DFT results

We ran r²SCAN on a 2Si+1Ga-backed N dangling-bond trap near Si₃N₄ on polar-face GaN (a-Si₃N₄/GaN(0001) Ga-face, interface 1, 1.1 Å into the a-Si₃N₄) (remark: one site in one model; one charge is only metastable; the glass itself may hold the carrier; the same calculation in HSE06 missed its lab check) and found that its transition level above valence band of GaN (+1/0) is 0.50 eV.

We ran HISS on an N vacancy near the heterointerface of Al₀.₂₅Ga₀.₇₅N grown pseudomorphically on GaN(0001) (3.6 Å into the GaN from interface 2 (N-face (0001̄) GaN against Al₀.₂₅Ga₀.₇₅N), site bonded to 4 Ga) (remark: one site in one model; the same calculation in HSE06 missed its lab check) and found that its transition level above valence band of GaN (+3/+1) is 0.89 eV, its transition level above valence band of GaN (+1/0) is 3.58 eV and its transition level above valence band of GaN (0/-1) is 3.64 eV.

When a Ga vacancy near the interface of Al2O3 on GaN(0001) (6.1 Å into the GaN from interface 1 (Ga-face (0001) GaN against Al₂O₃), site bonded to 4 N) is calculated with HISS (remark: one site in one model; a metastable level in HSE06; a broken-symmetry spin state; the same calculation in HSE06 missed its lab check), the transition level above valence band of GaN (+1/0) is 1.44 eV.

When an O vacancy with added H near the interface of SiO2 on the polar faces of GaN (a-SiO₂/GaN(0001) Ga-face, interface 1, 0.7 Å into the a-SiO₂) is calculated with HISS (remark: one site in one model; the passivant doesn't stay bonded at the defect; the same calculation in HSE06 missed its lab check), the transition level above valence band of GaN (+3/+1) is 1.44 eV.